Computed values

Calculations on R3m InGaZnO₄ with W substituted for 6.25% of the Ga atoms (7.7×10²⁰ cm⁻³) (crystal with Ga and Zn in separate layers, periodic array of neutral dopants, at the undoped r2SCAN lattice, site symmetry 3m, no spin-orbit coupling) with r2SCAN meta-GGA (remark: not checked against measurements; another form is close in energy, and other methods may prefer it) yield a mean energy of the lowest majority-spin W d level in the conduction band above the valence band edge of 2.39 eV, an onset of the lowest majority-spin W d-derived states in the conduction band above the VBM of 2.38 eV, an E_top(lowest majority-spin W d, CB) − E_VBM of 2.40 eV, an occupancy f of the lowest W-d level in the CB (majority spin) of 100 % and a tungsten share of the lowest majority-spin W d band in the conduction band of 71 %.